Simulation summary

D03 Fe$_{3}$Co was studied in MACE-MPA-0 (machine-learned potential), where its mixing enthalpy (reference states: Fe and Co, both in space group Im-3m) equals -45.88 meV per atom. Within PET-OMat-S (machine-learned potential), FeCo (Pm-3m) is found to have a mixing enthalpy (reference states: Fe and Co, both in space group Im-3m) of -110.0 meV per atom.